Within N12-SX, a KBr3(001) slab (P-1, no. 2) (21.0 Å thick layer) is found to have a computed bandgap energy of 2.76 eV.

Within HSE06 hybrid DFT, a neutral Mg vacancy (12-fold site) in Mg8LaZn4 (I4/mmm) (52-atom cell) is found to have a DOS within ~0.4 eV of EF of 0.339 states/eV per atom.

an Al8Rh(101) slab (I4/mmm, no. 139) (10.7 Å thick layer) was studied in r2SCAN meta-GGA, where its ⟨dNN⟩ equals 2.654 Å, its geometric slab thickness excluding atomic radii equals 9.350 Å and its smallest interatomic separation equals 2.589 Å.

Within r2SCAN+rVV10, a sheet of NiPt3O8 (R-3m, no. 166) (1L) is found to have a ⟨dNN⟩ of 1.947 Å, a thickness excluding van der Waals radii of 1.985 Å and an a-axis length of 6.049 Å.

Neutral interstitial Zn (Zn_i) in Zn3CdCsAs3 (Pmm2, no. 25) (relative to the pure elements, supercell of 32 atoms) was studied in TM (remark: doubtful: it includes the strain energy of another functional's geometry), where its formation enthalpy equals 1.38 eV.

Within HISS, the (10-10) surface of BaPd2Ga (P63/mmc) (7.6 Å film) (remark: doubtful: it includes the strain energy of another functional's geometry) is found to have a γ_surf of 0.97 J/m2.

HP2-SiS2 (P21/c) was studied in BEEF-vdW, where its computed max. energy gap near EF equals 2.870 eV and its computed energy gap between occupied and unoccupied states equals 2.870 eV.

Within mTASK, a Ga atom occupying a Ti lattice site (Ga_Ti) in TiNaCsO3 (Cmcm, no. 63) (1 in every 8 substituted) is found to have a computed max. energy gap near EF of 3.142 eV and a computed energy gap between occupied and unoccupied states of 1.417 eV.

A (100) film of PdPb2 (about 14 Å thick) was studied in HSE06 hybrid DFT, where its work function Φ equals 3.81 eV.

Within HSE06 hybrid DFT, a WGe2(101) slab (I4/mmm, no. 139) (9.2 Å thick layer) is found to have a work function Φ of 4.85 eV.

CoCu3Al4 (P4/mmm) was studied in MACE-MPA-0 (machine-learned potential), where its isotropic shear modulus μ (Hill approximation) equals 45.75 GPa, its Young's modulus E in the Hill approximation equals 123.4 GPa, its elastic constant C11 equals 178.9 GPa, its elastic constant C12 equals 122.3 GPa, its elastic constant C13 equals 123.7 GPa and its elastic constant C33 equals 140.6 GPa.

Mo3Mg2O8 (P6_3mc, no. 186) was studied in HSE06 hybrid DFT (remark: doubtful: a label or description may not fit the structure that was computed), where its computed max. energy gap near EF equals 1.900 eV and its computed energy gap between occupied and unoccupied states equals 1.900 eV.

Within HSE06 hybrid DFT, Cu2Ru10W3Mo (Imm2, no. 44) is found to have a DOS within ~0.4 eV of EF of 0.541 states/eV per atom and a mixing energy relative to W2Ru5Cu and Mo2Ru5Cu in the Amm2 structure of 0.147 meV per atom.

Within DFT (PBEsol), Mo3Ta2 (P4/mmm, no. 123) is found to have a lowest q = 0 optical phonon frequency ν_opt (minus sign if imaginary) of 49.92 cm-1.

Gd substituting for Ba in Ba3W2O9 (R-3c) (1 in 6) was studied in PBEsol+SOC, where its net spin magnetization integrated over the cell equals 5.995 μ_B, its maximum local spin moment equals 6.559 μ_B and its largest orbital moment magnitude on any atom equals 0.172 μ_B.

Within r2SCAN meta-GGA, PdPt3Si4 (Pm) is found to have a mass per unit volume of 11.13 g/cm^3, a ⟨dNN⟩ of 2.419 Å, an a-axis length of 5.594 Å, a lattice constant b of 3.590 Å, a unit cell dimension c of 5.975 Å and a β (conventional cell) of 90.11 degrees.

Within PET-OMat-S (machine-learned potential), a neutral Pb-on-Te antisite in Pb3SnSe3Te (P4mm) (32-atom cell, from the pure elements) (remark: doubtful: it includes the strain energy of another functional's geometry) is found to have a formation enthalpy of 1.68 eV.

Within PET-MAD-S 1.6+D3(BJ) (machine-learned potential), Sn4HfSSe9 (Cm, no. 8) is found to have a bulk modulus B0 of 34 GPa.

Within r2SCAN meta-GGA, Cu substituting for Zn (site 3 of 4) in Zn2SSe (Pmc21) (1 in 16) is found to have a substitutional energy of 1.74 eV.

Within HSE12s, a VGdO4(001) slab (I4_1/a, no. 88) (11.3 Å thick layer) is found to have a maximum local spin moment of 6.961 μ_B.

Within SevenNet-l3i5 (machine-learned potential), Ti2HfScSb2 (I4mm, no. 107) is found to have an isotropic shear modulus μ (Hill approximation) of 38.62 GPa, a Young's modulus E in the Hill approximation of 102.7 GPa, an elastic constant C11 of 140.1 GPa, an elastic constant C12 of 94.59 GPa, an elastic constant C13 of 71.45 GPa and an elastic constant C33 of 148.0 GPa.

Pd4CoFe (P4/mmm, no. 123) was studied in DFT (PBEsol), where its net magnetic moment μ equals 1.06 μB/atom.

Within rSCAN, Ru2CoAl3 (P4/mmm) is found to have a DOS within ~0.4 eV of EF of 0.631 states/eV per atom.

Within DFT-LDA, Co2Pt2Ni5 (C2/m) is found to have a computed bandgap energy of 0.00 eV.